clean Mo(110), surface Mo atom (bonded to 10 Mo, and to O and C of the adsorbate; level with the adsorbate-free surface's top heavy atom; one of 3 alike) beside intact adsorbed tricarbonyl(2,3-dimethylbutadiene)ruthenium, coverage 0.89 per nm²; r²SCAN+rVV10 (remark: at best metastable, as a reacted form is lower); min. Mo-Mo bond distance 2.65 angstrom; longest Mo–Mo bond 3.21 angstrom; Mo–O bond length to the adsorbate 2.16 angstrom; Mo–C bond length to the adsorbate 2.21 angstrom